Crystal  Symmetry  System  Theory  Result
NaGeAsTe3  P3m1  -  r2SCAN+rVV10  computed band gap 0.76 eV
ScGeAsS2  Pmn21  temperature: 300  DFT-PBEsol  lattice thermal conductivity in its best direction at 300 K by the Boltzmann equation in PBEsol 9.71 W/(m K); lattice thermal conductivity in PBEsol at 300 K in the worst direction 2.23 W/(m K); ratio of the lattice thermal conductivity in PBEsol at 300 K in the best direction to that in the worst 4.4; mean lattice thermal conductivity with one isotope of each element at 300 K by the Boltzmann equation in PBEsol 5.67 W/(m K); mean width of the phonons, as a share of their frequency, at 300 K by the Boltzmann equation in PBEsol 1.3 %; free path beyond which half of the heat is carried at 300 K by the Boltzmann equation in PBEsol 35.5 nm
Cs2K2Nb4S11  C2  -  r2SCANh  energy of formation -1.36 eV per atom
CsNaTe (cesium sodium telluride)  P4/nmm  -  DFT-HSE06  computed least direct gap 2.99 eV; computed band gap with spin-orbit coupling 2.62 eV